- ZrOSe (space group P2_13): r2SCAN with the gap of HSE06, with independent particles highest principal refractive index n_max (532 nm) 2.99
- lanthanum gallium nitride (LaGaN2) (space group P3_121): r2SCAN with the gap of HSE06, with independent particles highest principal refractive index n_max (532 nm) 2.63